bare amorphous InGaZnO4 substrate, F atom (in a molecule with no bond to the surface; bonded to Cl; 0.4 Å above the adsorbate-free surface's top heavy atom) of intact adsorbed ClF3, coverage 0.86 per nm² / r2SCAN ΔSCF on r2SCAN+rVV10 geometries (remark: not checked against measurements; one small patch, and a learned potential made the glass; partly dissociated, with a bond stretched by over 18%; at best metastable, as a reacted form is lower) / initial-state part of the F 1s shift (relative to F bonded to Cl in gaseous ClF3, 1.71 Å from its heavy neighbour): 1.18 eV
adsorbate-free Si(100) with buckled Si-Si dimers in a p(2×2) arrangement, F atom (in FS; bonded to S) of reacted SF4 (split into FS (on Si) and 3 × F (on Si)), coverage 0.85 per nm² / r2SCAN ΔSCF on r2SCAN+rVV10 geometries (remark: not checked against measurements; other products may be lower) / initial-state part of the F 1s shift (relative to F bonded to S in gaseous SF4, the mean over its unlike such atoms): -1.15 eV
hydroxyl-terminated α-Al2O3(0001) at a bridging OH coverage of 15.3 nm⁻², F atom (in a molecule with no bond to the surface; bonded to C; one of 6 alike) of intact adsorbed hexafluoroacetylacetone (enol), coverage 0.73 per nm² / r2SCAN ΔSCF on r2SCAN+rVV10 geometries (remark: not checked against measurements; at best metastable, as a reacted form is lower) / initial-state part of the F 1s shift (relative to F bonded to C in gaseous Hhfac, 1.34 Å from its heavy neighbour): -0.30 eV